Computed values

At the r2SCAN level, SrZnPdGe2 (I-4m2) shows a near-Fermi-level density of states (DOS, window half-width ≈ 0.2 eV) of 0.317 states/eV per atom, an intraband plasma frequency ωp (isotropic average) of 5.163 eV, a basal-plane Drude plasma energy ħω_p of 4.883 eV, a ħω_p,c of 5.681 eV, a product of resistivity and electron mean free path, averaged over directions of 15.15 10⁻¹⁶ Ω m² and a product of resistivity and electron mean free path in the ab plane of 16.86 10⁻¹⁶ Ω m².
At the HSE06 level, MgZn2S2Te (P3m1) shows a calculated energy band gap of 1.50 eV.
At the v2-sregTM level, rhombohedral rubidium hexachlorozirconate (Rb2ZrCl6) (R-3, rhombohedral) shows a calculated energy band gap of 3.69 eV.
At the HSE06 level, trigonal Ga6N5P (P31m, trigonal) shows an electron effective mass m* of 0.19 m_e.